NH2/H-terminated Si(100)-(2×1) (one of each per dimer, all NH2 on the same side of the dimer row), reaction N-H* + MgCp2 → N-Mg(C5H5)* + CpH (first ligand exchange), periodic cell with a 1.18 nm² cross section by r2SCAN+rVV10 -> change in outward dipole moment per cell from the initial surface to the transition state -0.33 e Å, Hirshfeld atomic charge q of the N reaction center at the transition state -0.34 e, Hirshfeld atomic charge q of the H reaction center at the transition state 0.05 e, Hirshfeld atomic charge q of the Mg reaction center at the transition state 0.44 e, μ_after − μ_before for the surface in this step (per cell, outward component, without any gaseous product) -0.21 e Å